According to harmonic transition-state theory on RPBE//rev-vdW-DF2, dissociation of adsorbed N2H4 into 2 NH2* on Ru(10-15) precovered with 1.8 EtCp nm⁻² (in-plane cell area 1.69 nm²) (remark: any barrier to entering the layer is left out) has a log10 of the reactive sticking probability at 300 °C, assuming no blocking by the layer of -0.6.
According to harmonic transition-state theory on rev-vdW-DF2, CH3OH* → CH3O* + H* on Mo(321) already carrying 3.0 × 10¹⁴ (CH3)3CN/cm² (in-plane cell area 1.67 nm²) (remark: this method missed its lab check on clean surfaces' barriers; the layer has a lower arrangement that the search missed; the search may have missed a lower arrangement of the layer; any barrier to entering the layer is left out) has a log10 of the reactive sticking probability at 300 °C, assuming no blocking by the layer of 0.0.
According to harmonic transition-state theory on optB88-vdW//rev-vdW-DF2, N2H4* decomposition to 2 NH2* on the (211) surface of rhodium already carrying 1.7 cyclopentadienyl (Cp) groups per square nanometer (in-plane cell area 1.78 nm²) (remark: the same calculation in rev-vdW-DF2 missed its lab check on clean surfaces' barriers; the search may have missed a lower arrangement of the layer; any barrier to entering the layer is left out) has a log10 of the reactive sticking probability at 300 °C, assuming no blocking by the layer of 0.0.
According to harmonic transition-state theory on optB88-vdW//rev-vdW-DF2, the reaction AlCl3* → AlCl2* + Cl* on Al-terminated θ-CuAl2(001) precovered with 3.8 (Cp) per nm² (in-plane cell area 1.83 nm²) (remark: the same calculation in rev-vdW-DF2 missed its lab check on clean surfaces' barriers; the surface itself rearranges; the layer rearranges into a higher form than its reference, and a lower one may exist; the search may have missed a lower arrangement of the layer; any barrier to entering the layer is left out; only an estimate, as no saddle converged; may be too fast, as any rise to the separated fragments isn't counted) has a log10 of the reactive sticking probability at 300 °C, assuming no blocking by the layer of -6.1.